With r2SCAN, we obtain for MgSc5Nb6O24 (P-1, No. 2) a formation energy of -3.22 eV per atom.